Computed values

1. bare Cu(111) surface, H2O adsorbed on a full inhibitor layer of octylphosphonic acid (bound by OctPO3H2 → PC8H18O3* + ½ H2; 5.4 per nm²), 1.48 nm² cell: r2SCAN+rVV10 (remark: includes a rearrangement of the surface) shortest distance from the molecule's O to the surface's Cu 2.08 Å, shortest distance from the molecule's O to the surface's H 1.68 Å, shortest distance from the molecule's H to the surface's O 1.83 Å, net Bader charge of the adsorbed molecule 0.04 e